Q: What does rev-vdW-DF2 give for the reaction Ru(dmbd)(CO)* → Ru(dmbd)* + CO* on Al/Ru-terminated RuAl(110) (dmbd: 2,3-dimethylbutadiene)?
A: The r(Ru···C) of the scissile bond in the transition structure is 2.94 Å, the TS imaginary mode frequency with a frozen slab (absolute value) is 27 cm^-1, the net charge on the adsorbate at the saddle point (Bader partitioning) is -0.49 e and the change in forward activation energy on including zero-point energy is 0.00 eV.